{"compound": "Ga4PAs3", "space_group": "R3m", "method": "optB88-vdW", "hole mass (harmonic mean over directions) [m_e]": 0.099}
{"compound": "ZnSnPAs", "space_group": "Pmm2", "system": "-1% [010] uniaxial strain", "method": "DFT-PBE", "remark": "without LO-TO splitting", "highest zone-center phonon frequency [cm-1]": 302}
{"compound": "strontium digallide", "space_group": "P6/mmm", "system": "+0.8% [11̄00] uniaxial strain", "method": "DFT-PBEsol", "density of states within about 0.2 eV of the Fermi level [states/eV per atom]": 0.456, "mean Fermi velocity [10⁵ m/s]": 5.436, "energy relative to the unstrained cell [meV/atom]": 0.517, "uniaxial stress, positive in tension [GPa]": 0.863}
{"compound": "Na₂TaNbO₆", "space_group": "P4/m", "system": "+3% (001) biaxial strain", "method": "DFT-PBE", "lattice constant a [Å]": 5.709, "lattice constant c [Å]": 3.955, "density [g/cm³]": 5.357, "mean distance to the nearest neighbour [Å]": 2.143, "shortest distance from Na to its first shell of neighbours [Å]": 2.714, "longest distance from Na to its first shell of neighbours [Å]": 2.942}
{"compound": "InGa₃Sb₄", "space_group": "P3m1", "system": "+3% (0001) biaxial strain", "method": "PBEsol+D3(BJ)", "volume [Å³/atom]": 30.3}
{"compound": "spinel tin nitride", "method": "revPBE+D3(BJ)", "volume [Å³/atom]": 13.4}
{"compound": "WMoS2Te2", "space_group": "P3m1", "system": "+3% biaxial strain in the (0001) plane", "method": "PBE+D3(BJ)", "strain normal to the (0001) plane [%]": -1.100}
{"compound": "Mg₂AsI", "space_group": "R3m", "method": "DFT-PBE", "formation energy [eV/atom]": -0.66}
{"compound": "Sc₃V₃Tl₂C₂", "space_group": "P4̄m2", "system": "(110) biaxial strain, ε_∥ = +1%, ε_⊥ = 0", "method": "DFT-PBE", "density of states within about 0.2 eV of the Fermi level [states/eV per atom]": 0.567, "spin polarisation near the Fermi level [%]": -0.72, "largest spin moment on one atom [μB]": 1.117, "energy relative to the unstrained cell [meV/atom]": 2.698, "mean in-plane stress, positive in tension [GPa]": 2.788}
{"compound": "Li₄NBr", "space_group": "P4̄3m", "method": "revPBE", "remark": "doubtful: the cell is unstable against strain in DFT", "elastic constant C11 [GPa]": 13.34, "elastic constant C12 [GPa]": 17.33, "elastic constant C44 [GPa]": 8.39}
{"compound": "LiCaSb", "space_group": "P4/nmm", "method": "WC", "volume [Å³/atom]": 24.5}
{"compound": "AlSbP₂Br₂", "space_group": "P2/m", "system": "under 1 GPa", "method": "LAK", "density of states within about 0.2 eV of the Fermi level [states/eV per atom]": 0.196}
{"compound": "H₂ZnO₂", "system": "atomically thin sheet, biaxially strained in plane by +0.5%", "method": "DFT-PBEsol", "electron affinity [eV]": 1.53}
{"compound": "Y₂Sc₂AlN₅", "space_group": "I4/mmm", "method": "DFT-PBE", "lattice constant a [Å]": 3.322, "lattice constant c [Å]": 22.64, "density [g/cm³]": 4.847, "mean distance to the nearest neighbour [Å]": 2.149}
{"compound": "Pb₂Hg₂SeTe₃", "space_group": "Cm", "system": "uniaxial strain ∥ [010]: +2.4%, transverse dimensions constant", "method": "SevenNet-0 (machine-learned potential)", "energy relative to the unstrained cell [meV/atom]": 2.490, "uniaxial stress, positive in tension [GPa]": 0.910}
{"compound": "Cd4CuGaO6", "space_group": "P2/m", "method": "DFT-r2SCAN", "remark": "doubtful", "density of states within about 0.4 eV of the Fermi level [states/eV per atom]": 0.123}
{"compound": "Cd₅PbSe₆", "space_group": "P3̄m1", "method": "DFT-PBEsol", "volume [Å³/atom]": 23.1}
{"compound": "WRu₃O₈", "space_group": "Pmmm", "system": "+1% (001) biaxial strain", "method": "DFT-r2SCAN", "density of states within about 0.4 eV of the Fermi level [states/eV per atom]": 0.675, "energy relative to the unstrained cell [meV/atom]": 4.059, "mean in-plane stress, positive in tension [GPa]": 6.305}
{"compound": "AuAgAl", "space_group": "R3m", "system": "under +1.2% shear between [0001] and [112̄0]", "method": "DFT-PBEsol", "density of states within about 0.2 eV of the Fermi level [states/eV per atom]": 0.251, "mean Fermi velocity [10⁵ m/s]": 10.49, "energy relative to the unstrained cell [meV/atom]": 0.259, "shear stress [GPa]": 0.454}
{"compound": "Cd₄Zn₂S₃Se₃", "space_group": "P3m1", "method": "DFT-PBEsol", "bulk modulus [GPa]": 59}
{"compound": "RuNi2Cd", "space_group": "Fm-3m", "method": "SevenNet-l3i5 (machine-learned potential)", "formation energy [eV/atom]": 0.26}
{"compound": "Ti₃MoAl₈", "space_group": "Amm2", "system": "-1.5% [100] uniaxial strain", "method": "DFT-r2SCAN", "volume [Å³/atom]": 15.4}
{"compound": "La2TiFeO6", "space_group": "R-3", "system": "+2% biaxial strain in the (0001) plane", "method": "DFT-PBEsol", "net magnetic moment [μB/atom]": 0.40}
{"compound": "Sr₂HfTiO₆", "space_group": "Amm2", "system": "-0.8% (001) biaxial strain", "method": "DFT-PBE", "remark": "doubtful", "hole mass (harmonic mean over directions) [m_e]": 1.318}